Calculated properties

cubic NaTh$_{3}$ (space group Pm$\bar{3}$m) by r²SCAN+SOC → mixing energy relative to Th and Na in the Fm$\bar{3}$m structure 419.4 meV atom⁻¹